When zircon (ZrSiO₄) (single point on the r2SCAN geometry) is calculated with DD-r2SCANH with spin-orbit coupling, the calculated minimum direct band gap is 8.00 eV.